First-principles data

| Crystal | Case | Functional | Remark | Result |
|---|---|---|---|---|
| Ge(111), with one H on each top Ge atom | etch step (*Ge)Si(OH)3 + HCl(g) → *GeH + SiCl(OH)3(g) (HCl breaking the last Si-Ge back bond), 1.25 nm² cell | transition-state theory on rev-vdW-DF2//r2SCAN+rVV10 | r2SCAN+rVV10 missed its lab check on barriers | log10 of the rate of passage through the TS in s⁻¹ per free site from the gas-phase reactant at 1 Torr and 25 °C -10.8; log10 of the rate of passage through the TS in s⁻¹ per free site from the gas-phase reactant at 1 Torr and 250 °C -5.6; log10 of the rate of passage through the TS in s⁻¹ per free site from the gas-phase reactant at 1 Torr and 600 °C -2.7; common logarithm of the rate coefficient in s⁻¹ for crossing the barrier from the adsorbed state at 25 °C -6.0; common logarithm of the rate coefficient in s⁻¹ for crossing the barrier from the adsorbed state at 250 °C 1.6; common logarithm of the rate coefficient in s⁻¹ for crossing the barrier from the adsorbed state at 600 °C 5.6 |
| hydroxylated monoclinic ZrO₂(1̄11), with 4.5 bridging OH per nm² | reaction O-Ti(NMe2)3* + H2O → O-Ti(NMe2)2(OH)* + HNMe2 (co-reactant's ligand exchange; following O-H* + Ti(NMe2)4 → O-Ti(NMe2)3* + HNMe2; the grafted Ti is bonded to two O of the surface), simulation cell of area 1.33 nm² | transition-state theory on RPBE//r2SCAN+rVV10 | r2SCAN+rVV10 missed its lab check on barriers; a higher saddle may lie on the way; a lower path may exist; the barrier may be largely the molecule's release from another site | lg(r/s⁻¹) per vacant site for reaction from the gas phase at 200 °C and 1 Torr -7.4; lg(r/s⁻¹) per vacant site for reaction from the gas phase at 300 °C and 1 Torr -5.8; lg(r/s⁻¹) per vacant site for reaction from the gas phase at 400 °C and 1 Torr -4.7; common logarithm of the rate coefficient in s⁻¹ for reaction from the adsorbed state at T = 100 °C -4.2; common logarithm of the rate coefficient in s⁻¹ for reaction from the adsorbed state at T = 200 °C -0.7; common logarithm of the rate coefficient in s⁻¹ for reaction from the adsorbed state at T = 300 °C 1.6 |
| β-Si3N4(0001) with 6.0 NH2 and 6.0 NH per nm² | reaction N-H* + SiMe2Cl2 → N-SiMe2Cl* + HCl (first ligand exchange), 1.50 nm² cell | transition-state theory on r2SCAN+rVV10 | this method missed its lab check on barriers | lg(r/s⁻¹) per vacant site for reaction from the gas phase at 100 °C and 1 Torr -4.8; lg(r/s⁻¹) per vacant site for reaction from the gas phase at 200 °C and 1 Torr -3.9; lg(r/s⁻¹) per vacant site for reaction from the gas phase at 300 °C and 1 Torr -3.3; lg(r/s⁻¹) per vacant site for reaction from the gas phase at 400 °C and 1 Torr -2.9; common logarithm of the rate coefficient in s⁻¹ for reaction from the adsorbed state at T = 100 °C 2.1; common logarithm of the rate coefficient in s⁻¹ for reaction from the adsorbed state at T = 200 °C 4.1 |
| (2×1) Si(100) with one hydrogen atom chemisorbed on each atom of the surface dimers | etch step (*Si)2(*SiH)Si• + CH2F2(g) → (*Si)2(*SiH)SiF + CH2F(g) (the dangling bond taking F from CH2F2), in-plane cell area of 1.18 nm² | transition-state theory on rev-vdW-DF2//r2SCAN+rVV10 | r2SCAN+rVV10 missed its lab check on barriers; semilocal DFT tends to lower or remove radicals' barriers | log10 of the rate of passage through the TS in s⁻¹ per free site from the gas-phase reactant at 1 Torr and 25 °C -7.8; log10 of the rate of passage through the TS in s⁻¹ per free site from the gas-phase reactant at 1 Torr and 250 °C -3.2; log10 of the rate of passage through the TS in s⁻¹ per free site from the gas-phase reactant at 1 Torr and 600 °C -0.5; common logarithm of the rate coefficient in s⁻¹ for crossing the barrier from the adsorbed state at 25 °C -0.1; common logarithm of the rate coefficient in s⁻¹ for crossing the barrier from the adsorbed state at 250 °C 5.4 |